Computed values

| Formula | Space group | System | Theory | Volume [Å³ per atom] |
|---|---|---|---|---|
| In4PAsBiSb | Pm | - | PET-MAD-S 1.6 (machine-learned potential) | 31.6 |
| tetragonal Li1 Mg2 Sc2 | I4/mmm, tetragonal | +2% biaxial strain in the (100) plane | SevenNet-0 (machine-learned potential) | 22.4 |
| trigonal B2 F8 Pb1 | P3̄m1, trigonal | - | LDA | 11.7 |
| ilmenite CdSnO₃ | - | +2% uniaxial strain along [11-20] | PET-OMAD-S+D3(BJ) (machine-learned potential) | 12.8 |